DFT results

Formula; Symmetry; Case; Method; Remark; Result
NiPdSr2As4; Amm2, #38; (010) face, 11.1 Å thick layer; r²SCAN; -; surface energy per unit area 0.89 J m-2
Si8Ge3Sn5; P1; Pb substituting for Si (site 5 of 8), 1 in 16; PET-OMat-S (machine-learned potential); -; energy of substitution 0.88 eV
Al4InZn3Sr2; P-4m2, #115; neutral vacant Al site (VAl) (site 3 of 3), vs. pure elements, 30 atoms/cell; r²SCAN; -; formation enthalpy 0.73 eV
Sn4Pd5Ag3Zr4; P-43m, #215; -; mBEEF; -; mean atomic volume 18.2 Å^3/atom
ZrBi3AgNa2S8; C2/m, #12; -; MACE-MPA-0 (machine-learned potential); -; "aggregate shear-wave velocity VS 1.931 km/s; Debye temperature ΘD from the average sound velocity 220.1 K"
Pd2BaGe; P63/mmc, #194; -; GGA-PBEsol; without LO-TO splitting; highest Γ-point phonon frequency 207 cm-1
Au5La4Ca; P4/mmm, #123; (101) face, 10.8 Å thick layer; GGA-PBEsol; -; theoretical E_gap 0.00 eV
Bi2U; P4/nmm, #129; (001) face, 8.8 Å thick layer; r²SCAN; not the ground state; E_vac − EF 4.31 eV
In7Y; Fm-3m, #225; substitutional Ga on the In site (GaIn) (next to 12 In), 1 out of 28; HISS; -; near-Fermi-level density of states (DOS, window half-width ≈ 0.4 eV) 0.403 states/eV per atom
Bi3AsSe2; C2/c; (010) surface, 6.9 Å film; HISS; -; theoretical E_gap 0.00 eV
Cu2Au3Pd3; Immm, #71; (100) face, 9.8 Å thick layer; rev-vdW-DF2; -; near-Fermi-level density of states (DOS, window half-width ≈ 0.2 eV) 0.531 states/eV per atom
TaHf2Se3Te3; P3m1, #156; -; r2SCAN+rVV10; -; near-Fermi-level density of states (DOS, window half-width ≈ 0.4 eV) 0.336 states/eV per atom